LAK on r2SCAN geometries gives InGaZnO4:Sb (R3m, 25% substitution on the Zn site, [Sb] = 3.1×10²¹ cm⁻³) (crystal with Ga and Zn on separate layers, periodic array of neutral dopants, at the pristine r2SCAN lattice, dopant site point group 1, spin-orbit coupling not included) (remark: not checked against measurements; the host is distorted throughout the cell; another form is close in energy, and other methods may prefer it; the valence band edge is ill-defined) a doping shift ΔEv of the lowest-energy component of the split VB edge of -0.905 eV, a spectral weight carried by the lowest component of the split valence band maximum of 8 %, an Ev(doped) − Ev(undoped) for the second-lowest sublevel of the split edge of -0.491 eV, a Bloch spectral weight of the second level of the split VBM in order of increasing energy of 13 %, a doping-induced shift of the third-lowest split valence band edge level of -0.126 eV and a spectral weight of the third-lowest split valence-band-edge level of 13 %.
TASK on r2SCAN geometries gives SiGe (F-43m) with V on 6.25% of the Ge sites (1.5×10²¹ cm⁻³) (ordered alloy, periodic array of neutral dopants, at the undoped r2SCAN lattice, no spin-orbit coupling) (remark: not checked against measurements) an energy shift on doping of the lowest component of the split valence band maximum in the majority-spin channel of -0.347 eV, a spectral wt. (lowest VB-edge sublevel, maj. spin) of 73 %, a ΔE on doping, 2nd-lowest split VBM level (majority spin) of 1.548 eV, a majority-spin spectral weight of the second-lowest level of the split valence band edge of 16 %, a doping-induced shift of the third-lowest level of the split top of the valence band, majority-spin of 1.992 eV and a third-lowest split VB-edge level spectral weight, majority spin of 8 %.
HSE06 on r2SCAN geometries gives InAlP2 (P-4m2) with C on 12.5% of the Al sites (1.4×10²¹ cm⁻³) (ordered alloy, periodic array of neutral dopants, at the undoped r2SCAN lattice, site symmetry m, no spin-orbit coupling) (remark: not checked against measurements; another form is close in energy, and other methods may prefer it; the valence band edge is ill-defined) an energy shift on doping of the lowest component of the split valence band maximum in the majority-spin channel of 0.021 eV, a spectral wt. (lowest VB-edge sublevel, maj. spin) of 45 %, a ΔE on doping, 2nd-lowest split VBM level (majority spin) of 0.100 eV, a majority-spin spectral weight of the second-lowest level of the split valence band edge of 12 %, a doping-induced shift of the third-lowest level of the split top of the valence band, majority-spin of 0.560 eV and a third-lowest split VB-edge level spectral weight, majority spin of 25 %.
LAK on r2SCAN geometries gives BAs (F-43m) with Zn on 1.56% of the B sites (5.7×10²⁰ cm⁻³) (periodic array of neutral dopants, at the undoped r2SCAN lattice, no spin-orbit coupling) (remark: not checked against measurements) a doping shift ΔEv of the lowest-energy component of the split VB edge of -0.564 eV, a spectral weight carried by the lowest component of the split valence band maximum of 18 %, an Ev(doped) − Ev(undoped) for the second-lowest sublevel of the split edge of 0.191 eV and a Bloch spectral weight of the second level of the split VBM in order of increasing energy of 80 %.
TASK on r2SCAN+rVV10 geometries predicts that 2H-MoTe2 (P63/mmc) with V on 3.12% of the Mo sites (4.1×10²⁰ cm⁻³) (bulk layered crystal, periodic array of neutral dopants, at the undoped r2SCAN+rVV10 lattice, no spin-orbit coupling) (remark: not checked against measurements) has a doping shift ΔEv of the lowest-energy component of the split VB edge of -0.268 eV, a spectral weight carried by the lowest component of the split valence band maximum of 7 %, an Ev(doped) − Ev(undoped) for the second-lowest sublevel of the split edge of 0.059 eV and a Bloch spectral weight of the second level of the split VBM in order of increasing energy of 91 %.
LAK on r2SCAN geometries gives F-43m GaP with [Si_P] = 1.5×10²¹ cm⁻³ (6.25% of P sites) (periodically repeated neutral dopants, lattice constants fixed at the undoped r2SCAN values, no SOC) (remark: not checked against measurements) a doping shift ΔEv of the lowest-energy component of the split VB edge of -0.725 eV, a spectral weight carried by the lowest component of the split valence band maximum of 12 %, an Ev(doped) − Ev(undoped) for the second-lowest sublevel of the split edge of 0.287 eV and a Bloch spectral weight of the second level of the split VBM in order of increasing energy of 87 %.
r²SCAN predicts that CdTe (F-43m) with Sb on 6.25% of the Te sites (9.0×10²⁰ cm⁻³) (periodic array of neutral dopants, at the undoped r2SCAN+rVV10 lattice, no spin-orbit coupling) (remark: not checked against measurements) has a doping shift ΔEv of the lowest-energy component of the split VB edge of -0.430 eV, a spectral weight carried by the lowest component of the split valence band maximum of 15 %, an Ev(doped) − Ev(undoped) for the second-lowest sublevel of the split edge of 0.220 eV and a Bloch spectral weight of the second level of the split VBM in order of increasing energy of 84 %.
TASK on r2SCAN geometries gives Sb-doped AlN (P63mc, 2.78% of N sites substituted, 1.3×10²¹ cm⁻³) (periodically repeated neutral dopants, lattice constants fixed at the undoped r2SCAN values, no SOC) (remark: not checked against measurements) a doping shift ΔEv of the lowest-energy component of the split VB edge of -0.172 eV, a spectral weight carried by the lowest component of the split valence band maximum of 84 %, an Ev(doped) − Ev(undoped) for the second-lowest sublevel of the split edge of 1.501 eV and a Bloch spectral weight of the second level of the split VBM in order of increasing energy of 10 %.
LAK on r2SCAN geometries gives MgZnO2 (Pmc21) with Cl on 1.56% of the O sites (6.6×10²⁰ cm⁻³) (ordered alloy, periodic array of neutral dopants, site beside 2 Mg and 2 Zn, at the undoped r2SCAN lattice, site symmetry m, no spin-orbit coupling) (remark: not checked against measurements; another form is close in energy, and other methods may prefer it) a doping shift ΔEv of the lowest-energy component of the split VB edge of -0.052 eV, a spectral weight carried by the lowest component of the split valence band maximum of 32 %, an Ev(doped) − Ev(undoped) for the second-lowest sublevel of the split edge of 0.021 eV and a Bloch spectral weight of the second level of the split VBM in order of increasing energy of 58 %.
r²SCAN predicts that ZnO:H (P6_3mc, N_H = 5.9×10²⁰ cm⁻³, substitutional on 1.39% of the O sublattice) (periodically repeated neutral dopants, lattice constants fixed at the undoped r2SCAN values, no SOC) (remark: not checked against measurements) has a doping shift ΔEv of the lowest-energy component of the split VB edge of -0.277 eV, a spectral weight carried by the lowest component of the split valence band maximum of 11 %, an Ev(doped) − Ev(undoped) for the second-lowest sublevel of the split edge of 0.008 eV and a Bloch spectral weight of the second level of the split VBM in order of increasing energy of 84 %.
TASK on r2SCAN geometries predicts that wurtzite CdSe (P63mc) with Al on 1.39% of the Cd sites (2.4×10²⁰ cm⁻³) (periodic array of neutral dopants, at the undoped r2SCAN+rVV10 lattice, no spin-orbit coupling) (remark: not checked against measurements) has a doping shift ΔEv of the lowest-energy component of the split VB edge of -0.271 eV, a spectral weight carried by the lowest component of the split valence band maximum of 9 %, an Ev(doped) − Ev(undoped) for the second-lowest sublevel of the split edge of 0.000 eV and a Bloch spectral weight of the second level of the split VBM in order of increasing energy of 88 %.
TASK on r2SCAN geometries predicts that Zn2SnO4 (P4122), with 6.25% of Zn replaced by Ce (1.5 × 10^21 cm^-3) (charge-neutral periodic doping, site bonded to 4 oxygen atoms, cell fixed to the undoped r2SCAN lattice, dopant site symmetry 2, no spin-orbit interaction) (remark: not checked against measurements) has an energy of the lowest minority-spin VBM-derived level relative to the undoped VBM of -0.181 eV, a minority-spin spectral weight of the lowest VBM sublevel of 15 %, a ΔE_VBM (doped − undoped, 2nd-lowest sublevel, minority spin) of -0.114 eV, a minority-spin spectral weight of the second-lowest level of the split valence band edge of 19 %, a doping-induced shift of the third-lowest split valence-band-edge level in the minority-spin channel of -0.043 eV and a minority-spin spectral-weight fraction of the third-lowest VBM-derived level of 14 %.